Simulation summary

Compound & Space group & Case & Theory & Remark & Result \\
\hline
BaAgF5 & P-1 & holes & r²SCAN + SOC & The undoped crystal's own electrons and holes change the coefficient by 10 μV/K or more up to 10¹⁸ per cm³ at 900 K, and the second set's often at heavier doping and lower temperature too. Those values hang on the gap, and on giving electrons and holes the same relaxation time. r2SCAN usually makes a gap too narrow. HSE06 gives these bands a gap of 2.98 eV & thermopower at 900 K for a doping level of 1e+18 cm⁻³ 749 μV K⁻¹; thermopower at 900 K for a doping level of 1e+19 cm⁻³ 597 μV K⁻¹; thermopower at 900 K for a doping level of 1e+20 cm⁻³ 399 μV K⁻¹; thermopower at 900 K for a doping level of 1e+21 cm⁻³ 196 μV K⁻¹ \\
copper zirconium fluoride (CuZrF$_6$) & P-1 & - & r²SCAN and HSE06 & - & centre of the most intense infrared absorption band 494 1/cm; band strength A of the most intense IR absorption 810 km/mol; total IR intensity 2962 km/mol; maximum polar LO phonon wavenumber 659 1/cm \\
barium lanthanum zinc oxide (BaLa$_2$ZnO$_5$) & I4/mcm & - & r2SCAN meta-GGA & without LO-TO splitting & highest-frequency Γ mode without LO–TO splitting 622 1/cm \\
calcium silver vanadium oxide (CaAg$_2$V$_4$O$_{12}$) & P4/nbm & at 600 K & r2SCAN meta-GGA & - & phonon thermal conductivity in the a direction inside one 100 nm grain 1.2 W/(m·K); b-axis κ$_{ph}$ within one 100 nm crystallite 1.2 W/(m·K); lattice thermal conductivity κ$_L$ of an individual 100 nm crystallite along the c axis 1.1 W/(m·K) \\
monoclinic ScOF & P21/c & holes & r²SCAN + SOC & - & thermopower at 600 K for a doping level of 1e+18 cm⁻³ 832 μV K⁻¹; thermopower at 600 K for a doping level of 1e+19 cm⁻³ 633 μV K⁻¹; thermopower at 600 K for a doping level of 1e+20 cm⁻³ 435 μV K⁻¹; thermopower at 600 K for a doping level of 1e+21 cm⁻³ 240 μV K⁻¹ \\
strontium manganese titanium oxide (Sr$_3$MnTiO$_7$) & I4mm & at 300 K & r²SCAN+U & - & κ$_{lat}$ 6.0 W/(m·K); κ$_L$ (isotopically pure) 6.0 W/(m·K); lattice thermal conductivity at a grain size of 100 nm 4.5 W/(m·K); lattice thermal diffusivity 2.2 mm²/s; isochoric heat capacity per unit volume 2.68 MJ/(m³ K); anharmonic linewidth/frequency (heat-capacity-weighted, %) 2.8 \\
full-Heusler Ru$_2$SiTi & - & - & r2SCAN meta-GGA & - & rms atomic displacement of ruthenium per Cartesian direction at 298 K 0.049 Å; rms atomic displacement of titanium per Cartesian direction at 298 K 0.054 Å; rms atomic displacement of silicon per Cartesian direction at 298 K 0.063 Å \\
lanthanum nickel platinum silicide (La$_2$NiPt$_3$Si$_4$) & P-4m2 & - & r2SCAN meta-GGA & - & room-temperature resistivity 50.0 micro-ohm cm \\
palladium chromium oxide (PdCrO$_4$) & Cmmm & - & r2SCAN meta-GGA & - & F$_{vib}$ including zero-point energy at 50 K 77 meV/atom; F$_{vib}$ including zero-point energy at 100 K 77 meV/atom; F$_{vib}$ including zero-point energy at 200 K 71 meV/atom; F$_{vib}$ including zero-point energy at 298 K 59 meV/atom; F$_{vib}$ including zero-point energy at 600 K -12 meV/atom; F$_{vib}$ including zero-point energy at 1000 K -160 meV/atom \\
TmBi2O4Br & P4/mmm & - & r2SCAN meta-GGA & - & phonon cutoff frequency 594 1/cm; centroid of the phonon DOS 254 1/cm; Debye temperature from the mean phonon frequency 488 K; largest phonon band gap 0 1/cm; zero-point vibrational energy (ZPVE) 47.3 meV/atom; specific heat at constant volume at 298 K 0.233 J/g·K \\
CrO$_6$PdSb & P4$_2$nm & at 600 K & r²SCAN+U & - & 50% quantile of the κ$_L$-weighted phonon frequency distribution 104 1/cm; 90% quantile of the κ$_L$-weighted phonon frequency distribution 220 1/cm \\
ordered Hg$_{0.5}$Zn$_{0.5}$Se & Pmn2$_1$ & - & r²SCAN and r²SCAN+rVV10 & - & static k value 15.6 \\
MgIn$_3$ intermetallic & Pm-3m & - & r2SCAN meta-GGA & - & superconducting gap Δ 0.17 meV; relative spread of the superconducting gap 43 %; London length λ$_L$ 28 nm; SC coherence length (ξ) 1200 nm; renormalized Sommerfeld coefficient γ$_0$(1 + λ$_{ep}$) 4.8 mJ/(K² mol of formula units); spin-summed Fermi-level DOS 0.32 per eV per atom \\
LaO$_6$SbZr & P-31c & - & r2SCAN meta-GGA & - & Fröhlich coupling constant α for electrons 3.11; polaron binding energy E$_{pol}$ (electron) 197 meV; conduction-band polaron mass 1.9 m0; hole–LO-phonon Fröhlich coupling α$_h$ 6.05; effective LO phonon energy ħω_LO 62 meV \\
BaGe6 & Cmcm & - & r2SCAN meta-GGA & - & a-axis resistivity at 300 K 16 micro-ohm cm; 300 K resistivity in the b direction 220 micro-ohm cm; c-axis resistivity at 300 K 250 micro-ohm cm \\
bismuth copper tin sulfide (BiCuSnS$_4$) & Imma & holes & r²SCAN + SOC & The undoped crystal's own electrons and holes change the coefficient by 10 μV/K or more up to 10²⁰ per cm³ at 300 K, up to 10²⁰ at 600 K and up to 10²¹ at 900 K, and the second set's often at heavier doping and lower temperature too. Those values, of which some even have their sign reversed, hang on the overlap, and on giving electrons and holes the same relaxation time. r2SCAN can close a real gap. HSE06 gives these bands a gap of 0.29 eV & thermopower at 600 K for a doping level of 1e+18 cm⁻³ -35 μV K⁻¹; thermopower at 600 K for a doping level of 1e+19 cm⁻³ -27 μV K⁻¹; thermopower at 600 K for a doping level of 1e+20 cm⁻³ 48 μV K⁻¹; thermopower at 600 K for a doping level of 1e+21 cm⁻³ 106 μV K⁻¹ \\
strontium silver fluoride (SrAgF$_4$) & C2/m & at 300 K & r2SCAN meta-GGA & - & median MFP of heat-carrying phonons 19 nm; κ-weighted median phonon speed 2.2 km/s; median τ$_{ph}$ (heat carriers) 8.1 ps \\
Ga2TeSeS & Cc, no. 9 & - & r²SCAN and r²SCAN+rVV10 & - & optical permittivity ε$_{opt}$ 6.92; lattice contribution to the permittivity ε$_{latt}$ 3.73; index of refraction (n) 2.63; linear birefringence 0.142; reflectivity below the band gap 0.202; electronic polarisability 20.9 Å³ per formula unit \\
lithium palladium aluminum fluoride (LiPdAlF$_6$) & P-31c & at 600 K & r2SCAN meta-GGA & - & median MFP of heat-carrying phonons 13 nm; κ-weighted median phonon speed 3.2 km/s; median τ$_{ph}$ (heat carriers) 3.4 ps \\
terbium copper silicide (Tb$_3$Cu$_4$Si$_4$) & Immm & - & r2SCAN meta-GGA & - & relative increase in electrical resistivity with temperature at 300 K 0.37 % per K; resistivity ρ at T = 77 K 3.1 micro-ohm cm; ρ$_{wire}$ (8 nm, 300 K, best of three axes) 32 micro-ohm cm; current-weighted electron mean free path at 300 K 15 nm; Drude momentum relaxation time at 300 K 23 fs; carrier thermal conductivity at 300 K according to the Wiedemann–Franz law 35 W/(m·K) \\
chalcopyrite As$_2$CdGe & - & electrons & HSE06 + SOC & - & peak τ-scaled power factor σS²/τ at 300 K 0.77 ×10¹⁰ W/(m K² s); peak τ-scaled power factor σS²/τ at 600 K 2.1 ×10¹⁰ W/(m K² s); peak τ-scaled power factor σS²/τ at 900 K 4.8 ×10¹⁰ W/(m K² s) \\
V3WSe8 & Cm & - & r²SCAN+rVV10 & - & F$_{vib}$ including zero-point energy at 50 K 35 meV/atom; F$_{vib}$ including zero-point energy at 100 K 32 meV/atom; F$_{vib}$ including zero-point energy at 200 K 16 meV/atom; F$_{vib}$ including zero-point energy at 298 K -11 meV/atom; F$_{vib}$ including zero-point energy at 600 K -136 meV/atom; F$_{vib}$ including zero-point energy at 1000 K -360 meV/atom \\
barium indium oxide (Ba$_2$In$_2$O$_5$) & Ima2 & - & r2SCAN meta-GGA & without LO-TO splitting & highest-frequency Γ mode without LO–TO splitting 643 1/cm \\
magnesium mercury cadmium selenide (MgHg$_2$Cd$_2$Se$_5$) & I-4m2 & - & r²SCAN+rVV10 & without LO-TO splitting & highest-frequency Γ mode without LO–TO splitting 298 1/cm \\